Simulation summary

ZrAgSn (P6_3mc); DFT-HSE06; formation energy -0.3 eV/atom